{"formula": "transition state of the gas-phase reaction Si(CH3)3(N(CH3)2) + Si(OH)(OSiH3)3 → Si(CH3)3(OSi(OSiH3)3) + HN(CH3)2", "case": "singlet path; second reactant: a molecular model of a lone silanol; surface modeled: silica", "xc": "ωB97X-D3(BJ)", "breaking Si–N bond length [Å]": 1.90, "Mayer bond order of the breaking Si–N bond": 0.75, "breaking H–O bond length [Å]": 1.70, "Mayer bond order of the breaking H–O bond": 0.11, "bond-forming Si···O distance [Å]": 2.33, "Mayer bond index for the forming Si-O bond": 0.28}
{"formula": "Al(N(CH3)3) dissociation to Al + N(CH3)3 (all species adsorbed on Ir(111))", "xc": "rev-vdW-DF2", "length of the breaking Al-N bond in the transition state [Å]": 3.26, "magnitude of the TS imaginary frequency with the slab atoms held fixed [cm-1]": 78, "net Bader charge of the adsorbate at the transition state [e]": 1.42, "ZPE correction to Ea,fwd [eV]": -0.08}
{"formula": "gaseous BFBr2⁻", "case": "doublet, anion of: dibromofluoroborane", "xc": "ωB97X-D3(BJ)", "zero-point vibrational energy (ZPVE) [eV]": 0.176}
{"formula": "Cu", "sg": "Fm-3m, no. 225", "case": "atomic N adsorbate on the (111)-oriented surface, N in an hcp hollow at the {100}-microfaceted (A) step of unreconstructed (557), coordinated to 2 terrace Cu and 1 Cu at the base of the step, terrace width 12.4 Å, N spacing 7.6 Å along the step", "xc": "PBEsol", "height relative to the unrelaxed step edge [Å]": -0.99, "lateral position relative to the bulk-terminated step edge (lower-terrace side positive) [Å]": 3.04, "minimum N-Cu distance [Å]": 1.81}
{"formula": "(110) surface of molybdenum with a 2×1 superstructure of oxygen in threefold hollows at half-monolayer coverage", "case": "surface Mo atom (bonded to 2 O and 10 Mo, and to C of the adsorbate; 1.0 Å below the adsorbate-free surface's top heavy atom; one of 2 alike) beside intact adsorbed CoCp(CO)2, θ = 0.89 nm⁻²", "xc": "RPBE ΔSCF on r²SCAN+rVV10 geometries", "remark": "its lab check passed, but had no case like this", "binding energy of the Mo 3d5/2 photoemission line (zero at the Fermi level, calibrated using one measured line) [eV]": 228.18, "EB(Mo 3d5/2) − EB(substrate Mo 3d5/2) [eV]": 0.28}
{"formula": "gaseous TaCl2(NH2)⁻", "case": "doublet, anion of: amidodichlorotantalum", "xc": "B2GP-PLYP-D3(BJ)//ωB97X-D3(BJ)", "remark": "a ground state's spin is unsure", "electronic energy of the S = 3/2 state relative to the S = 1/2 state [eV]": 0.21}
{"formula": "Al(C2H5)I2 dissociation into AlI2 and C2H5 on the Al-terminated (110) surface of γ-TiAl", "xc": "r²SCAN+rVV10//rev-vdW-DF2", "remark": "this method puts whole depositions too far uphill; the slab's lower magnetic state isn't used", "energy of reaction with all species adsorbed separately [eV]": 0.18}
{"formula": "amorphous SiO2 with 4.1 Si-CH3 per nm²", "case": "band of the antisymmetric C-H stretch of CH3 bonded to Si (11 modes per cell), 1.5 nm² cell", "xc": "PBEsol", "remark": "one small patch, and a learned potential made the glass", "mean bond distance of the stretching bonds [Å]": 1.101}
{"formula": "gas-phase reaction Zn(NEt2)2 + H2S → Zn(NEt2)(SH) + HNEt2", "xc": "transition-state theory on ωB97M-V//PBE0-D3(BJ)", "remark": "not checked against measurements; the reactants first form a complex; the barrier from the reactants' complex may be much higher", "log10 of the rate per molecule in s⁻¹ at a co-reactant partial pressure of 100 Pa and 200 °C": 2.3, "log10 of the rate per molecule in s⁻¹ at a co-reactant partial pressure of 100 Pa and 300 °C": 2.3, "log10 of the rate per molecule in s⁻¹ at a co-reactant partial pressure of 100 Pa and 400 °C": 2.3}
{"formula": "zinc blende ZnS", "case": "O interstitial (O_i), lowest-energy state along the hop path", "xc": "PBEsol", "remark": "not checked against measurements", "V_rel (q = -2, EF = VBM) [Å3]": 9.6, "defect relaxation volume in charge state -2 at EF = E_CBM [Å3]": -7.9}
{"formula": "bare (0001)-oriented ruthenium surface", "case": "C atom (in C6H5S; bonded to H and 2 C, and to Ru of the surface; C-C 1.43 to 1.44 Å, C-surface Ru 2.55 Å; one of 2 alike) of reacted PhSH (split into C6H5S (on Ru) and H (on Ru)), θ = 0.99 nm⁻²", "xc": "r²SCAN+rVV10", "remark": "other products may be lower", "interatomic distance between bonded C and H atoms [Å]": 1.09, "height along the surface normal, measured from the adsorbate-free slab's topmost heavy atom [Å]": 2.2}
{"formula": "non-crystalline In–Ga–Zn oxide with [In]:[Ga]:[Zn] = 3:1:2", "case": "Zn atom (bonded to 4 O; 2.68 Å from the defect) at an O vacancy (charge +2; the missing O was bonded to 1 In, 1 Ga and 2 Zn; nearest metals Zn at 2.3 Å, In at 2.7 Å, Zn at 2.7 Å, Ga at 2.9 Å and Ga at 3.3 Å)", "xc": "HSE06 on r²SCAN geometries", "remark": "such values missed their lab check; a learned potential made the glass; the sign means little, as η is near 1", "C_Q(⁶⁷Zn) [MHz]": -25.1}
{"formula": "Ruddlesden-Popper Sr3Ti2O7", "case": "(001) film at -1% biaxial strain, space group I4/mmm, the ideal Ruddlesden-Popper cell's axes a ≤ b", "xc": "LDA", "remark": "the same calculation in r2SCAN+rVV10 missed its lab check; its symmetry isn't settled; r2SCAN+rVV10 missed a lab check of how strain shifts anatase's soft mode", "soft-mode frequency (E ∥ a) [cm-1]": 149, "frequency of the soft mode polarized along b [cm-1]": 149, "soft-mode wavenumber along c [cm-1]": 198, "Δε_soft/ε_ion along a": 0.32, "fraction of the b-axis ionic permittivity due to the soft mode": 0.32, "soft-mode fraction of the ionic dielectric constant along c": 0.37}
{"formula": "subsurface interstitial F under the Al/Rh-terminated RhAl(110) surface", "case": "1.3 F atoms/nm², most stable site 2.15 to 4.3 Å deep", "xc": "rev-vdW-DF2", "vertical position of F above the clean surface's outermost atoms [Å]": -3.13, "shortest F–Al distance [Å]": 1.78, "Bader charge of the fluorine atom [e]": -0.99}
{"formula": "B-Ta2O5", "case": "Mo atom occupying a Ta lattice site (Mo_Ta), using elemental reference phases for the atomic chemical potentials", "xc": "HSE06", "remark": "a hybrid suits this metal reservoir poorly; not checked against measurements", "ΔHf (EF = E_VBM + Eg/2) [eV]": 3.49, "most stable charge state with the Fermi level at midgap [e]": 1, "ΔEf(q = +1) with the Fermi energy at the VBM [eV]": 1.11, "ΔEf(q = 0) with the Fermi energy at the VBM [eV]": 3.98, "ΔEf(q = -1) with the Fermi energy at the VBM [eV]": 7.41, "ΔEf(q = -2) with the Fermi energy at the VBM [eV]": 11.05}
{"formula": "SiH4 adsorbed on Si-terminated PtSi(011) (axes b < a < c)", "xc": "optB88-vdW//rev-vdW-DF2", "remark": "the same calculation in rev-vdW-DF2 missed its lab check", "Ead (negative = bound) [eV]": -0.28}